Computed values

Crystal & Symmetry & Case & Functional & Remark & Isotropic ²⁷Al HFCC [MHz] & Axial part b of the aluminum-27 hyperfine interaction (A∥ = A_iso + 2b) [MHz] \\
\hline
wurtzite AlN & P63mc & complex of yttrium on the aluminum site and lithium on the aluminum site, charge -1, spin 1/2, about Cs symmetry, nucleus: Al with 4 N at 1.87 to 1.90 Å, 3.09 Å from the atom with the most spin & r²SCAN on HSE06 geometries & the isotropic part lacks core polarization & 3.41 & 0.35 \\